* In₆O (#166): GGA-PBEsol D(E) averaged from about 0.4 eV below to about 0.4 eV above EF 0.397 states/eV per atom
* MgCaCl4, sheet: GGA-PBE lowest ω_opt(Γ) (< 0 if imaginary) 82.67 cm⁻¹
* Cd₃SrSe₄ (#221): GGA-PBE (remark: doubtful) D(E) averaged from about 0.2 eV below to about 0.2 eV above EF 0.139 states/eV per atom
* K2NiP2O7 (P21212): r2SCAN meta-GGA maximum site-projected spin moment 1.700 μ_B
* alpha-PbO2-type tin dioxide (#60): GGA-PBEsol ΔHf -1.76 eV per atom [expt.: SnO2 (P42/mnm): formation enthalpy = -577.6 kJ/mol (298 K)]
* L10 FePd (P4/mmm), at 2.5 GPa: GGA-PBEsol change in cell volume -1.230 %
* Cd4Bi6ICl (C2): PET-OMat-S (machine-learned potential) atomic volume 37.4 Å³ per atom
* Ni₂Co₂RuSi₁₀ (#160), at 4.5 GPa: DFT-LDA theoretical band-gap energy 0.00 eV
* CuCoO₄ (#38): TPSS D(E) averaged from about 0.2 eV below to about 0.2 eV above EF 0.695 states/eV per atom
* ZrPt2NiGe4 (Pm): PET-OMat-S (machine-learned potential) atomic volume 17.1 Å³ per atom
* D019 Ti3Ga (P63/mmc), +1.5% biaxial strain in the (0001) plane: GGA-PBE (remark: without LO-TO splitting) highest Γ-point phonon frequency 264 cm⁻¹
* GeSi9 (R3m): GFN1-xTB (tight binding) atomic volume 22.2 Å³ per atom